compound, space group, method, formation energy per atom [eV per atom]
WRu8, "I4/mmm, no. 139", PET-OMat-S (machine-learned potential), 0.09
MoRh8, "I4/mmm, no. 139", PET-MAD-S 1.6 (machine-learned potential), -0.13